DFT results

Crystal, Symmetry, Case, Functional, Remark, Surface energy [J/m2]
TaPO5 (100) surface, No. 129, 9.7 Å thin film, DFT (PBEsol), -, 1.4
CsCl-type FeTi (110) surface, -, 8.2 Å thin film, r2SCAN meta-GGA, doubtful, 3.0
PtSnSe4 (110) surface, No. 74, 8.2 Å thin film, DFT (PBE), -, 0.4
MoP (11-20) surface, No. 194, 12.9 Å thin film, DFT (PBE), -, 1.7
Al2Ga2InAs5 (11-20) surface, No. 160, 4.1 Å thin film, DFT (PBEsol), doubtful: it includes the strain energy of another functional's geometry, 0.5
rock-salt LaSe (110) surface, No. 225, 4.3 Å thin film, DFT (PBEsol), -, 1.0
ZrCaSb2 (11-20) surface, No. 166, 8.4 Å thin film, PBE+rVV10L, doubtful: it includes the strain energy of another functional's geometry, 0.9
SnGeTe2, P4/mmm, "(110) surface, 6.1 Å film", WC, -, 0.2
CsCl-type CoFe (110) surface, -, 4.0 Å thin film, DFT-LDA, doubtful: it includes the strain energy of another functional's geometry, 2.8
ilmenite SnZnO3 (0001) surface, -, 18.7 Å thin film, DFT (PBEsol), -, 0.5
TiMg, Pm-3m, "(110) surface, 7.1 Å film", EAM (force field), -, 0.9
rock-salt CsCl, Fm-3m, "(001) surface, 10.4 Å film", DFT-LDA, doubtful: it includes the strain energy of another functional's geometry, 0.2
NiSi (001) surface, No. 59, 4.7 Å thin film, DFT (PBE), doubtful: it includes the strain energy of another functional's geometry, 1.7
InGaN2, P3m1, "(11-20) surface, 6.7 Å film", PET-OMat-S+D3(BJ) (machine-learned potential), -, 1.6
TiGeSi (110) surface, No. 22, 6.3 Å thin film, SevenNet-0 (machine-learned potential), -, 1.1
SrIn3 (0001) surface, No. 194, 5.0 Å thin film, PBE+D3(BJ), doubtful: it includes the strain energy of another functional's geometry, 0.7